Simulation summary

| Crystal | Space group | Functional | Mean interatomic distance between tantalum and its 11 nearest neighbouring atoms [Å] |
|---|---|---|---|
| TaNbAs4 | P2/m | DFT-r2SCAN | 2.862 |
| Ti3Ta2NbGeSi2 | Amm2 | DFT-r2SCAN | 2.873 |